{"compound": "V3PN (110)", "space_group": "Cmcm", "system": "slab thickness = 8.8 Å", "method": "PET-MAD-S 1.6 (machine-learned potential)", "γ_surf [J m-2]": 2.35}
{"compound": "PdNiIn3", "space_group": "P-3m1", "system": "(10-10) surface, 11.5 Å film", "method": "MACE-MPA-0 (machine-learned potential)", "γ_surf [J m-2]": 0.96}
{"compound": "Ru (10-11)", "system": "slab thickness = 8.2 Å", "method": "DFT-r2SCAN", "γ_surf [J m-2]": 3.19}
{"compound": "Ga4N3As (010)", "space_group": "Cm", "system": "slab thickness = 8.4 Å", "method": "DFT-r2SCAN", "γ_surf [J m-2]": 0.60}
{"compound": "TiWO3 (100)", "space_group": "C2/m", "system": "slab thickness = 5.2 Å", "method": "DFT-r2SCAN", "γ_surf [J m-2]": 1.35}
{"compound": "SrMg2InGe (100)", "space_group": "I4mm", "system": "slab thickness = 9.1 Å", "method": "DFT-r2SCAN", "γ_surf [J m-2]": 0.87}
{"compound": "TaFeGe", "space_group": "Pnma", "system": "(010) surface, 5.7 Å film", "method": "DFT-r2SCAN", "remark": "doubtful: it includes the strain energy of another functional's geometry", "γ_surf [J m-2]": 2.48}
{"compound": "Rb2KOCl (100)", "space_group": "Cmcm", "system": "slab thickness = 8.2 Å", "method": "DFT-PBEsol", "γ_surf [J m-2]": 0.30}
{"compound": "NbAuAl", "space_group": "P63/mmc", "system": "(11-20) surface, 4.4 Å film", "method": "DFT-r2SCAN", "γ_surf [J m-2]": 1.52}
{"compound": "Sr3Mg2Au3Sn (010)", "space_group": "Amm2", "system": "slab thickness = 20.2 Å", "method": "DFT-HSE06", "remark": "doubtful: it includes the strain energy of another functional's geometry", "γ_surf [J m-2]": 0.78}
{"compound": "Sc2HfGa (110)", "space_group": "P4/mmm", "system": "slab thickness = 9.0 Å", "method": "DFT-r2SCAN", "γ_surf [J m-2]": 1.38}
{"compound": "MgPt2In (100)", "space_group": "I4/mmm", "system": "slab thickness = 6.2 Å", "method": "HISS", "remark": "doubtful: it includes the strain energy of another functional's geometry", "γ_surf [J m-2]": 1.36}
{"compound": "UOSe (100)", "space_group": "P4/nmm", "system": "slab thickness = 5.7 Å", "method": "DFT-PBEsol", "γ_surf [J m-2]": 1.18}
{"compound": "Ag2In2GeO6", "space_group": "C2/m", "system": "(010) surface, 9.5 Å film", "method": "DFT-PBEsol", "γ_surf [J m-2]": 1.04}
{"compound": "Ag2PdSn (11-20)", "space_group": "P-6m2", "system": "slab thickness = 9.0 Å", "method": "r2SCAN+SOC", "remark": "doubtful: it includes the strain energy of another functional's geometry", "γ_surf [J m-2]": 0.57}
{"compound": "Ag2CuSbSe4 (100)", "space_group": "I-42m", "system": "slab thickness = 8.6 Å", "method": "DFT-PBEsol", "γ_surf [J m-2]": 0.48}
{"compound": "ZrW4Mo5 (101)", "space_group": "P4/mmm", "system": "slab thickness = 6.2 Å", "method": "rev-vdW-DF2", "remark": "doubtful: it includes the strain energy of another functional's geometry", "γ_surf [J m-2]": 3.60}
{"compound": "RbO4Br (100)", "space_group": "Pnma", "system": "slab thickness = 14.1 Å", "method": "PBEsol+D3(BJ)", "remark": "doubtful: it includes the strain energy of another functional's geometry", "γ_surf [J m-2]": 0.27}
{"compound": "AuNiSb (110)", "space_group": "F-43m", "system": "slab thickness = 8.5 Å", "method": "DFT-HSE06", "remark": "doubtful: it includes the strain energy of another functional's geometry", "γ_surf [J m-2]": 0.90}
{"compound": "WPd3 (100)", "space_group": "Pmmn", "system": "slab thickness = 4.5 Å", "method": "DFT-r2SCAN", "γ_surf [J m-2]": 1.89}
{"compound": "Cu6Zn (10-11)", "space_group": "R-3", "system": "slab thickness = 12.7 Å", "method": "WC", "remark": "doubtful: it includes the strain energy of another functional's geometry", "γ_surf [J m-2]": 1.92}
{"compound": "Ca5LaN4 (010)", "space_group": "C2/m", "system": "slab thickness = 3.6 Å", "method": "DFT-HSE06", "remark": "doubtful: it includes the strain energy of another functional's geometry", "γ_surf [J m-2]": 0.79}
{"compound": "V", "space_group": "Pm-3n", "system": "(001) surface, 6.5 Å film", "method": "r2SCAN+D3(BJ)-ATM", "γ_surf [J m-2]": 3.17, "experiment": "V (bcc, Im-3m): mean surface energy 2.5 J/m²"}
{"compound": "Ti4Ru", "space_group": "R-3m", "system": "(11-20) surface, 6.6 Å film", "method": "vdW-DF", "remark": "doubtful: it includes the strain energy of another functional's geometry", "γ_surf [J m-2]": 2.06}